DFT results

Compound & Symmetry & Case & Theory & Result \\
\hline
TiSnSe & P3m1 & - & DFT-PBEsol & density of states within about 0.4 eV of the Fermi level 0.622 states/eV per atom \\
rhombohedral CsSbF$_6$ (cesium hexafluoroantimonate) & R$\bar{3}$ & (11$\bar{2}$0) slab, 4.1 Å thin film & revPBE+D3 & surface energy 0.27 J/m2 \\